Compound & Case & Theory & Remark & Electronic energy of reaction [eV] & Δ$_r$G at 200 °C, p$_i$ = 1 bar for every gas [eV] & Δ$_r$G at 300 °C, p$_i$ = 1 bar for every gas [eV] & Δ$_r$G at 400 °C, p$_i$ = 1 bar for every gas [eV] \\
\hline
the reaction Ru(dmpd)2(g) + 3/2 (CH3)3CNH2(g) → Ru(s) + 37/4 C2H4(g) + 3/2 HCN(g) & dmpd: 2,4-dimethylpentadienyl & rev-vdW-DF2 & this method missed its lab check, putting depositions too far uphill & 8.66 & 1.25 & -0.12 & -1.48 \\
reaction Mo(C6H6)(CO)3(g) + 3/2 O2(g) → Mo(s) + C6H6(g) + 3 CO2(g) & - & rev-vdW-DF2 & this method missed its lab check, putting depositions too far uphill & -7.25 & -7.97 & -8.13 & -8.28 \\
the reaction Rh(CH2CHCH2)3(g) + 3/2 CH3CH(CH3)OH(g) → Rh(s) + 3/2 CH3C(CH3)O(g) + 3 CH3CHCH2(g) & - & optB88-vdW//rev-vdW-DF2 & this method missed its lab check, putting depositions too far uphill & -0.92 & -2.98 & -3.38 & -3.77 \\